We ran Boltzmann equation in the hybrid HSE06+D3 on InSbTe3 (space group R3m) (temperature: 300) (remark: without scattering by electrons) and found that its direction-averaged lattice thermal conductivity κ_lat at room temperature from the HSE06 phonon BTE is 1.07 W m⁻¹ K⁻¹, its LTC in the most thermally resistive direction at room temperature from the phonon Boltzmann equation at the HSE06 level is 0.53 W m⁻¹ K⁻¹ and its lattice thermal conductivity anisotropy ratio κ_max/κ_min at room temperature (BTE, HSE06) is 2.54.
When SnV4O12 (space group C2) is calculated with r2SCAN, the formation energy is -2.3 eV/atom.
When SrCuMg14O16 (space group Pmmm) is calculated with r²SCAN+U, the density is 3.91 g/cm³ and the formation energy with respect to competing phases is 105 meV/atom.
When α-Cu3V2O8 (space group P-1) is calculated with r²SCAN+U (remark: without scattering by spins), the r2SCAN+U phonon thermal conductivity in the a direction at room temperature from Boltzmann transport theory is 4.55 W m⁻¹ K⁻¹, the r2SCAN+U phonon thermal conductivity in the b direction at room temperature from the Boltzmann transport equation is 2.49 W m⁻¹ K⁻¹, the lattice thermal conductivity along the c axis at room temperature (BTE, r2SCAN+U) is 3.88 W m⁻¹ K⁻¹, the lattice thermal conductivity along the most conductive direction at room temperature (BTE, r2SCAN+U) is 5.89 W m⁻¹ K⁻¹ and the orientation-averaged κph at room temperature with all elements monoisotopic (Boltzmann transport, r2SCAN with a Hubbard U correction) is 3.79 W m⁻¹ K⁻¹.
When Sc2In3Al (space group Cmmm) is calculated with r2SCAN, the formation energy is -0.4 eV/atom.
When HfNb3C4 (space group Pm-3m) is calculated with Ziman's formula (on r²SCAN's electron-phonon coupling, with PBEsol's spin-orbit correction), the temperature coefficient of the phonon-limited resistivity at room temperature is 0.402 % per K.
We ran Boltzmann equation in r²SCAN on CaZn3O4 (space group Cm) and found that its relative coherence contribution to the lattice thermal conductivity at room temperature (BTE, r2SCAN) is 2.23 %, its κL anisotropy (max/min) at room temperature from the r²SCAN phonon BTE is 1.70, its minimum principal component of κph(300 K) from the BTE at the r²SCAN level is 7.46 W m⁻¹ K⁻¹, its mean relative spectral width of the phonon modes at room temperature from Boltzmann transport theory at the r²SCAN level is 1.71 % and its directionally averaged lattice contribution to the thermal conductivity at room temperature (DFT, r2SCAN) is 9.98 W m⁻¹ K⁻¹.
We ran r2SCAN on Tm4NiTl (331) (space group F-43m) (spin polarization neglected) and found that its specific surface energy is 1.2 J/m2.